Simulation summary

Compound	Space group	Method	Vibrational free energy at 50 K [meV/atom]	Vibrational free energy at 100 K [meV/atom]	Vibrational free energy at 200 K [meV/atom]	Vibrational free energy at 298 K [meV/atom]	Vibrational free energy at 600 K [meV/atom]	Vibrational free energy at 1000 K [meV/atom]
TiSnO$_{4}$	I$\bar{4}$m2, #119	r²SCAN	71	70	62	47	-33	-194
Pb6LaO7Br	Cmcm	r2SCAN+rVV10	38	33	11	-20	-157	-396
V$_{3}$Sb$_{2}$S$_{6}$	P6$_{3}$/mcm, #193	r²SCAN	45	43	29	6	-104	-309
ZnAlVO$_{4}$	Imma, #74	r2SCAN+U	76	75	69	57	-14	-163
Sm2US5	Pnma	r²SCAN	33	29	11	-18	-148	-381
Gd2Hf2O7	C2/m	r²SCAN	59	57	44	24	-76	-265
Cs$_{2}$V$_{4}$O$_{9}$	P4$_{2}$/m, #84	r2SCAN+U	67	64	51	30	-69	-254
calcium manganese pyrophosphate	No. 2	r2SCAN+U	89	88	80	65	-11	-163